CsAg2VSeS3 (space group Ama2) / r²SCAN+rVV10, harmonic / minimum optical phonon frequency at q = 0 (r2SCAN, imaginary given as negative): 22 cm-1 / highest zone-centre mode frequency from r²SCAN, neglecting LO–TO splitting: 430 cm-1 / lowest r2SCAN vibrational frequency among modes that double the unit cell (negative for an imaginary mode): -13 cm-1 / largest imaginary phonon frequency (r2SCAN, given as negative, 0 if none): -13 cm-1 / highest r2SCAN phonon frequency: 444 cm-1
NaAgAl₂F₈ (space group Amm2) / r²SCAN, harmonic / minimum optical phonon frequency at q = 0 (r2SCAN, imaginary given as negative): 31 cm-1 / highest zone-centre mode frequency from r²SCAN, neglecting LO–TO splitting: 674 cm-1 / lowest r2SCAN vibrational frequency among modes that double the unit cell (negative for an imaginary mode): 16 cm-1 / largest imaginary phonon frequency (r2SCAN, given as negative, 0 if none): 0 cm-1 / highest r2SCAN phonon frequency: 735 cm-1 / r²SCAN mean phonon frequency: 314 cm-1
L12 YAl₃ / r²SCAN, harmonic / minimum optical phonon frequency at q = 0 (r2SCAN, imaginary given as negative): 181 cm-1 / highest zone-centre mode frequency from r²SCAN, neglecting LO–TO splitting: 302 cm-1 / lowest r2SCAN vibrational frequency among modes that double the unit cell (negative for an imaginary mode): 111 cm-1 / largest imaginary phonon frequency (r2SCAN, given as negative, 0 if none): 0 cm-1 / highest r2SCAN phonon frequency: 308 cm-1 / r²SCAN mean phonon frequency: 215 cm-1
SrCu₁₆Be₇SnSi₇Te₃₂ (space group P-42m) / r²SCAN, harmonic / minimum optical phonon frequency at q = 0 (r2SCAN, imaginary given as negative): -11 cm-1 / highest zone-centre mode frequency from r²SCAN, neglecting LO–TO splitting: 479 cm-1 / lowest r2SCAN vibrational frequency among modes that double the unit cell (negative for an imaginary mode): -9 cm-1 / largest imaginary phonon frequency (r2SCAN, given as negative, 0 if none): -11 cm-1 / highest r2SCAN phonon frequency: 480 cm-1
HfGe₂O₆ (space group C2/c) / r²SCAN, harmonic / minimum optical phonon frequency at q = 0 (r2SCAN, imaginary given as negative): 57 cm-1 / highest zone-centre mode frequency from r²SCAN, neglecting LO–TO splitting: 979 cm-1 / lowest r2SCAN vibrational frequency among modes that double the unit cell (negative for an imaginary mode): 13 cm-1 / largest imaginary phonon frequency (r2SCAN, given as negative, 0 if none): 0 cm-1 / highest r2SCAN phonon frequency: 996 cm-1 / r²SCAN mean phonon frequency: 404 cm-1
LiLaPd₆B (space group F-43m), element: Li / r²SCAN, harmonic / minimum optical phonon frequency at q = 0 (r2SCAN, imaginary given as negative): 81 cm-1 / highest zone-centre mode frequency from r²SCAN, neglecting LO–TO splitting: 507 cm-1 / lowest r2SCAN vibrational frequency among modes that double the unit cell (negative for an imaginary mode): 60 cm-1 / largest imaginary phonon frequency (r2SCAN, given as negative, 0 if none): 0 cm-1 / highest r2SCAN phonon frequency: 525 cm-1 / r²SCAN mean phonon frequency: 177 cm-1
SrLaAlTiO₆ (space group P4mm) / r²SCAN, harmonic / minimum optical phonon frequency at q = 0 (r2SCAN, imaginary given as negative): 97 cm-1 / highest zone-centre mode frequency from r²SCAN, neglecting LO–TO splitting: 733 cm-1 / lowest r2SCAN vibrational frequency among modes that double the unit cell (negative for an imaginary mode): -137 cm-1 / largest imaginary phonon frequency (r2SCAN, given as negative, 0 if none): -137 cm-1 / highest r2SCAN phonon frequency: 865 cm-1
Ca₂GeS₃ (space group P-3m1) / r²SCAN+rVV10, harmonic / minimum optical phonon frequency at q = 0 (r2SCAN, imaginary given as negative): -37 cm-1 / highest zone-centre mode frequency from r²SCAN, neglecting LO–TO splitting: 316 cm-1 / lowest r2SCAN vibrational frequency among modes that double the unit cell (negative for an imaginary mode): -56 cm-1 / largest imaginary phonon frequency (r2SCAN, given as negative, 0 if none): -57 cm-1 / highest r2SCAN phonon frequency: 349 cm-1
Ti₃O₄ (space group I4/mmm) / r²SCAN, harmonic / minimum optical phonon frequency at q = 0 (r2SCAN, imaginary given as negative): 106 cm-1 / highest zone-centre mode frequency from r²SCAN, neglecting LO–TO splitting: 531 cm-1 / lowest r2SCAN vibrational frequency among modes that double the unit cell (negative for an imaginary mode): 94 cm-1 / largest imaginary phonon frequency (r2SCAN, given as negative, 0 if none): 0 cm-1 / highest r2SCAN phonon frequency: 570 cm-1 / r²SCAN mean phonon frequency: 370 cm-1
GdGe26Si26Bi (space group R3m) / r²SCAN, harmonic / minimum optical phonon frequency at q = 0 (r2SCAN, imaginary given as negative): 55 cm-1 / highest zone-centre mode frequency from r²SCAN, neglecting LO–TO splitting: 422 cm-1 / largest imaginary phonon frequency (r2SCAN, given as negative, 0 if none): 0 cm-1 / highest r2SCAN phonon frequency: 422 cm-1 / r²SCAN mean phonon frequency: 250 cm-1 / upper edge divided by lower edge of the lowest-frequency gap in the r2SCAN phonon spectrum (set to 1 without a gap): 1.25
NaBeN (space group Cmce) / r²SCAN, harmonic / minimum optical phonon frequency at q = 0 (r2SCAN, imaginary given as negative): 92 cm-1 / highest zone-centre mode frequency from r²SCAN, neglecting LO–TO splitting: 1002 cm-1 / lowest r2SCAN vibrational frequency among modes that double the unit cell (negative for an imaginary mode): 70 cm-1 / largest imaginary phonon frequency (r2SCAN, given as negative, 0 if none): 0 cm-1 / highest r2SCAN phonon frequency: 1068 cm-1 / r²SCAN mean phonon frequency: 461 cm-1
dolomite-type MgSn(BO₃)₂ / r²SCAN, harmonic / minimum optical phonon frequency at q = 0 (r2SCAN, imaginary given as negative): 218 cm-1 / highest zone-centre mode frequency from r²SCAN, neglecting LO–TO splitting: 1247 cm-1 / lowest r2SCAN vibrational frequency among modes that double the unit cell (negative for an imaginary mode): 101 cm-1 / largest imaginary phonon frequency (r2SCAN, given as negative, 0 if none): 0 cm-1 / highest r2SCAN phonon frequency: 1412 cm-1 / r²SCAN mean phonon frequency: 555 cm-1
PdAg₂Se (space group Cmcm) / r²SCAN, harmonic / minimum optical phonon frequency at q = 0 (r2SCAN, imaginary given as negative): -31 cm-1 / highest zone-centre mode frequency from r²SCAN, neglecting LO–TO splitting: 241 cm-1 / lowest r2SCAN vibrational frequency among modes that double the unit cell (negative for an imaginary mode): -30 cm-1 / largest imaginary phonon frequency (r2SCAN, given as negative, 0 if none): -31 cm-1 / highest r2SCAN phonon frequency: 242 cm-1
CsLi₂Sb (space group P-3m1) / r²SCAN+rVV10, harmonic / minimum optical phonon frequency at q = 0 (r2SCAN, imaginary given as negative): 32 cm-1 / highest zone-centre mode frequency from r²SCAN, neglecting LO–TO splitting: 336 cm-1 / lowest r2SCAN vibrational frequency among modes that double the unit cell (negative for an imaginary mode): 18 cm-1 / largest imaginary phonon frequency (r2SCAN, given as negative, 0 if none): 0 cm-1 / highest r2SCAN phonon frequency: 359 cm-1 / r²SCAN mean phonon frequency: 169 cm-1
Lu2TiO5 (space group Cmcm) / r²SCAN, harmonic / minimum optical phonon frequency at q = 0 (r2SCAN, imaginary given as negative): -104 cm-1 / highest zone-centre mode frequency from r²SCAN, neglecting LO–TO splitting: 758 cm-1 / lowest r2SCAN vibrational frequency among modes that double the unit cell (negative for an imaginary mode): -106 cm-1 / largest imaginary phonon frequency (r2SCAN, given as negative, 0 if none): -106 cm-1 / highest r2SCAN phonon frequency: 813 cm-1
CsRb₁₁(OCN)₁₂ (space group C2) / r²SCAN, harmonic / minimum optical phonon frequency at q = 0 (r2SCAN, imaginary given as negative): 46 cm-1 / highest zone-centre mode frequency from r²SCAN, neglecting LO–TO splitting: 2224 cm-1 / lowest r2SCAN vibrational frequency among modes that double the unit cell (negative for an imaginary mode): 29 cm-1 / largest imaginary phonon frequency (r2SCAN, given as negative, 0 if none): 0 cm-1 / highest r2SCAN phonon frequency: 2245 cm-1 / r²SCAN mean phonon frequency: 470 cm-1